{"compound": "RbTiSbO4", "space_group": "P21/m", "method": "r2SCAN meta-GGA", "Sb 5p orbital occupancy per atom": 1.5, "occupied Sb 5p band center relative to the valence band maximum [eV]": -3.41, "O 2p orbital occupancy per atom": 5.0, "occupied O 2p band center relative to the valence band maximum [eV]": -2.47}
{"compound": "potassium titanium tantalum oxide KTiTaO5", "space_group": "Pnma", "method": "r2SCAN meta-GGA", "O 2p orbital occupancy per atom": 4.9, "occupied O 2p band center relative to the valence band maximum [eV]": -1.91}
{"compound": "KCr2SnO8", "space_group": "P1", "method": "r2SCAN+U", "Sn 5p orbital occupancy per atom": 0.8, "occupied Sn 5p band center relative to the valence band maximum [eV]": -6.16, "O 2p orbital occupancy per atom": 4.8, "occupied O 2p band center relative to the valence band maximum [eV]": -4.10}
{"compound": "sodium tungsten phosphide Na6WP4", "space_group": "P63mc", "method": "r2SCAN meta-GGA", "W 5d orbital occupancy per atom": 4.9, "P 3p orbital occupancy per atom": 4.3, "occupied P 3p band center relative to the valence band maximum [eV]": -1.68}
{"compound": "Fe2Ni5Ga intermetallic", "space_group": "Fmmm", "method": "r2SCAN meta-GGA", "Fe 3d orbital occupancy per atom": 6.6, "occupied Fe 3d band center relative to the Fermi level [eV]": -3.33, "Ni 3d orbital occupancy per atom": 8.8, "occupied Ni 3d band center relative to the Fermi level [eV]": -2.22, "Ga 4s orbital occupancy per atom": 1.3, "occupied Ga 4s band center relative to the Fermi level [eV]": -7.85}
{"compound": "Tl2PbPo2", "space_group": "R-3m", "method": "r2SCAN+rVV10", "Tl 6s orbital occupancy per atom": 1.7, "occupied Tl 6s band center relative to the valence band maximum [eV]": -5.75, "Tl 6p orbital occupancy per atom": 1.3, "occupied Tl 6p band center relative to the valence band maximum [eV]": -3.57, "Pb 6s orbital occupancy per atom": 1.9, "occupied Pb 6s band center relative to the valence band maximum [eV]": -8.09}
{"compound": "CmIBr2", "space_group": "C2/m", "method": "r2SCAN+rVV10", "Cm 6d electron count per atom (filled states)": 1.8, "Cm 5f electron count per atom (filled states)": 7.1, "ε_5f − E_VBM (Cm, occupied states) [eV]": -2.17, "I 5p orbital occupancy per atom": 5.2, "occupied I 5p band center relative to the valence band maximum [eV]": -0.92, "Br 4p orbital occupancy per atom": 5.3}
{"compound": "Mn3Sb(PO4)4", "space_group": "Pm", "method": "r2SCAN+U", "Mn 3d orbital occupancy per atom": 5.1, "occupied Mn 3d band center relative to the valence band maximum [eV]": -3.14, "Sb 5s orbital occupancy per atom": 0.8, "occupied Sb 5s band center relative to the valence band maximum [eV]": -12.10, "Sb 5p orbital occupancy per atom": 1.1, "occupied Sb 5p band center relative to the valence band maximum [eV]": -8.65}
{"compound": "lead lanthanum bromide PbLaBr5", "space_group": "P21/m", "method": "r2SCAN+rVV10", "Pb 6s orbital occupancy per atom": 2.0, "occupied Pb 6s band center relative to the valence band maximum [eV]": -6.15, "Pb 6p orbital occupancy per atom": 1.4, "La 5d orbital occupancy per atom": 1.7, "La 4f orbital occupancy per atom": 0.2, "occupied La 4f band center relative to the valence band maximum [eV]": -1.19}
{"compound": "Ba2GeO4", "space_group": "P21/c", "method": "r2SCAN meta-GGA", "O 2p orbital occupancy per atom": 5.2, "occupied O 2p band center relative to the valence band maximum [eV]": -1.23}
{"compound": "MgPdIn4", "space_group": "I4/mcm", "method": "r2SCAN meta-GGA", "Pd 4d orbital occupancy per atom": 9.3, "occupied Pd 4d band center relative to the Fermi level [eV]": -3.52, "In 5s orbital occupancy per atom": 1.2, "occupied In 5s band center relative to the Fermi level [eV]": -5.20, "In 5p orbital occupancy per atom": 2.1, "occupied In 5p band center relative to the Fermi level [eV]": -3.19}
{"compound": "C2H12F6N2O6P2U2", "space_group": "P-1", "method": "r2SCAN+rVV10", "O 2p orbital occupancy per atom": 4.9, "occupied O 2p band center relative to the valence band maximum [eV]": -4.85, "F 2p orbital occupancy per atom": 5.5, "occupied F 2p band center relative to the valence band maximum [eV]": -5.26}
{"compound": "VRhIr2", "space_group": "Cmcm", "method": "r2SCAN meta-GGA", "V 3d orbital occupancy per atom": 3.8, "occupied V 3d band center relative to the Fermi level [eV]": -2.43, "Rh 4d orbital occupancy per atom": 8.2, "occupied Rh 4d band center relative to the Fermi level [eV]": -3.47, "Ir 5d orbital occupancy per atom": 7.8, "occupied Ir 5d band center relative to the Fermi level [eV]": -3.75}
{"compound": "ScPd2Cu2 intermetallic", "space_group": "C2/m", "method": "r2SCAN meta-GGA", "Sc 3d orbital occupancy per atom": 1.8, "occupied Sc 3d band center relative to the Fermi level [eV]": -2.66, "Pd 4d orbital occupancy per atom": 9.4, "occupied Pd 4d band center relative to the Fermi level [eV]": -3.18, "Cu 3d orbital occupancy per atom": 9.8, "occupied Cu 3d band center relative to the Fermi level [eV]": -2.70}
{"compound": "V3Mn", "space_group": "R-3m", "method": "r2SCAN meta-GGA", "V 3d orbital occupancy per atom": 4.0, "occupied V 3d band center relative to the Fermi level [eV]": -1.78, "Mn 3d orbital occupancy per atom": 5.8, "occupied Mn 3d band center relative to the Fermi level [eV]": -2.47}
{"compound": "Sc5ZrRu4", "space_group": "P4/mmm", "method": "r2SCAN meta-GGA", "Sc 3d orbital occupancy per atom": 1.8, "occupied Sc 3d band center relative to the Fermi level [eV]": -1.76, "Zr 4d orbital occupancy per atom": 3.1, "occupied Zr 4d band center relative to the Fermi level [eV]": -1.00, "Ru 4d orbital occupancy per atom": 7.6, "occupied Ru 4d band center relative to the Fermi level [eV]": -1.76}